Simulation summary

| formula | system | method | remark | N 1s BE (vs. EF, one-point calibration to experiment) [eV] |
|---|---|---|---|---|
| clean Ta(110) surface | N atom (in C6H18HfN3; bonded to 2 C and Hf, and to Ta of the surface; one of 2 alike) of the adsorbed product of the step Hf(NMe2)4 → Hf(NMe2)3* + NMe2*, adsorbed at a surface density of 0.81 × 10¹⁴ per cm² | RPBE ΔSCF on r2SCAN+rVV10 geometries | its lab check passed, but had no case like this; the product may have lower forms | 398.71 |